First-principles data

At the r2SCAN+rVV10 level, a neutral Cu vacancy (site 3 of 3) in Ni4Cu3Al [Pmm2] (32-atom cell, from the pure elements) shows a ΔEf of 1.5 eV.
According to r2SCAN-L, paramontroseite VO₂ has a density of states within about 0.4 eV of the Fermi energy of 0.473 states/eV per atom, a degree of spin polarisation around EF of 98.94 % and a maximum spin magnetic moment on a single atom of 1.063 μB.
At the rMS-RPBEl level, the point defect Sn_Ga in MoMnFeGa [F4̄3m, No. 216] (1-in-8 replacement) shows a density of states within about 0.4 eV of the Fermi energy of 0.318 states/eV per atom.
According to r2SCAN meta-GGA, the (010) surface of TiTaW2 [Imm2] (6.8 Å film) has a density of states within about 0.2 eV of the Fermi energy of 1.087 states/eV per atom.
At the optB88-vdW level, a (100) slab of SrCo₂Ga₂ [P4/nmm, No. 129] (6.2 Å thick layer) shows a workfunction of 3.2 eV.
At the DFT (PBEsol) level, the point defect Mn_Mo (next to 8 Mo) in ordered W₀.₂₅Mo₀.₇₅ [Fm3̄m, No. 225] (1-in-24 replacement) (remark: doubtful: the moment doesn't fit the electron count, so bands are partly filled on this k-mesh) shows a total magnetic moment per cell of 3.222 μB and a maximum spin magnetic moment on a single atom of 2.634 μB.
According to HISS, a neutral Cu vacancy (site 4 of 5) in LaCu10In [Pmmm] (24-atom cell) has a density of states within about 0.4 eV of the Fermi energy of 0.305 states/eV per atom.
According to mBEEF, the point defect Zr_Ta (site 1 of 2) in 6R-TaSe₂ [R3m, No. 160] (1-in-8 replacement) (remark: doubtful: the cells may differ in a second way, such as a distortion that only some of them made, so their differences needn't come from the stated change) has a density of states within about 0.4 eV of the Fermi energy of 0.477 states/eV per atom.
At the DFT-LDA level, the point defect Alᵢ (q = 0) in Ga₂Al₅P₇ [Imm2, No. 44] (28-atom supercell, elemental reference states) (remark: doubtful: it includes the strain energy of another functional's geometry) shows a ΔEf of 3.4 eV.
At the DFT (PBEsol) level, a (112̄0) slab of SrPtAs [P6̄m2, No. 187] (6.4 Å thick layer) shows a density of states within about 0.2 eV of the Fermi energy of 0.887 states/eV per atom.
At the DFT (PBEsol) level, the point defect V_Mn (q = 0) in ZrMnPt₂ [I4/mmm, No. 139] (32-atom supercell, elemental reference states) shows a ΔEf of 0.6 eV.
According to DFT (PBEsol), the point defect Sn_Ga in Fe₅Ga₂Al [I4/mmm, No. 139] (with 12.5% tin) (remark: doubtful: the cells may be in different spin or electronic states, so their differences needn't come from the stated change) has a lattice parameter along the a axis of 4.010 Å, a unit-cell edge length c of 11.33 Å, a mean dopant-site bond length (CN = 14) of 2.672 Å and a change in cell volume per atom of -0.872 %.
According to HSE06 hybrid DFT, MgMn2SnO6 [R3] has a calculated widest gap in the density of states around EF of 2.127 eV, a calculated energy of the lowest unoccupied state relative to the highest occupied state of 2.127 eV and a maximum spin magnetic moment on a single atom of 4.313 μB.
According to HSE06 hybrid DFT, the (100) surface of Sr2HfS4 [Pbam] (7.3 Å film) has a surface energy of 0.9 J m⁻².
At the DFT (PBEsol) level, the point defect Liᵢ (q = 0) in ordered Sc₀.₅In₀.₅N [Pmmm, No. 47] (24-atom supercell, elemental reference states) shows a ΔEf of 2.2 eV.
According to HSE06 hybrid DFT, ScNi₂Zn [P4/mmm, No. 123] has a density of states within about 0.4 eV of the Fermi energy of 0.260 states/eV per atom.
According to DFT (PBEsol), RuCuZn2 [Fm-3m] has a bulk modulus K of 175 GPa.
At the DFT (PBEsol) level, a (100) slab of SmNi₂Ge₂ [I4/mmm, No. 139] (4.1 Å thick layer) shows an average nearest-neighbor distance ⟨dNN⟩ of 2.392 Å, a film thickness (nucleus to nucleus) of 2.540 Å and a minimum distance between any two atoms of 2.307 Å.
At the r2SCAN meta-GGA level, Mg₂YCu₉ [C2/m, No. 12] shows a density of states within about 0.4 eV of the Fermi energy of 0.406 states/eV per atom.
According to DFT (PBEsol), Hf3Ru2Ni [P4/mmm] has a lowest zone-center optical phonon frequency (negative if imaginary) of 72.65 cm^-1.
At the r2SCAN+D3(BJ) level, the point defect Hᵢ (q = 0) in Ta₂NbWS₈ [P6̄m2, No. 187] (36 atoms/cell) shows a density of states within about 0.4 eV of the Fermi energy of 0.415 states/eV per atom.
According to DFT (PBEsol), Sc₆IrRh₃Cu₂ [Cm, No. 8] has a density of states within about 0.4 eV of the Fermi energy of 0.577 states/eV per atom and a Sc₃Ir₂Cu–Sc₃Rh₂Cu mixing energy (Cmmm endmembers as reference) of -2.797 meV per atom.
According to r2SCAN meta-GGA, the point defect Au_Ag in AgCu₇ [Cmmm, No. 65] (1-in-4 replacement) has an energy of substitution of -0.5 eV.
According to PET-OMAD-S (machine-learned potential), a (010) slab of ordered Mg₀.₂₅Zn₀.₇₅S [Cm, No. 8] (7.7 Å thick layer) has a surface energy of 0.5 J m⁻².
According to r2SCAN meta-GGA, a (100) slab of LaPdAgSn₂ [P4/nmm, No. 129] (9.1 Å thick layer) has a density of states within about 0.2 eV of the Fermi energy of 0.639 states/eV per atom.
At the PET-OMat-S (machine-learned potential) level, Ta₃Fe₇CoSn [R3m, No. 160] shows a C44 of 62.85 GPa, a Γ-point frequency of the computational cell's topmost phonon branch of 354.9 cm^-1, a Ta₃Fe₈Sn–Ta₃Co₈Sn mixing energy (R3m endmembers as reference) of 4.055 meV per atom, a ν_VRH of 0.280, a longitudinal wave velocity of the polycrystalline aggregate of 4.453 km/s and a polycrystalline shear wave velocity of 2.461 km/s.
At the PET-OMAD-S (machine-learned potential) level, Sn₂GeSe₄ [C2/m, No. 12] shows an enthalpy of formation of -0.3 eV/atom.
According to HSE06 hybrid DFT, a neutral Zr vacancy (site 1 of 2) in Zr3Ti2N5 [I4/mmm] (50-atom cell, from the pure elements) (remark: doubtful: it includes the strain energy of another functional's geometry) has a ΔEf of 2.9 eV.
At the MACE-MPA-0 (machine-learned potential) level, a (001) slab of Ti₂ZnO [Cmcm, No. 63] (8.2 Å thick layer) shows a surface energy of 1.3 J m⁻².
At the DFT (PBEsol) level, a (001) slab of AgBS₂ [P2₁, No. 4] (14.2 Å thick layer) shows an average nearest-neighbor distance ⟨dNN⟩ of 1.972 Å, a film thickness (nucleus to nucleus) of 12.33 Å and a minimum distance between any two atoms of 1.779 Å.
According to mTASK, a (110) slab of MgScHfFe [P4mm, No. 99] (4.3 Å thick layer) has a calculated VBM–CBM gap of 0.0 eV.
At the r2SCAN+SOC level, the point defect V_Mg (q = 0) in MgLaAu₄Zn₂ [R3̄m, No. 166] (32-atom supercell, elemental reference states) (remark: doubtful: it includes the strain energy of another functional's geometry) shows a ΔEf of 1.3 eV.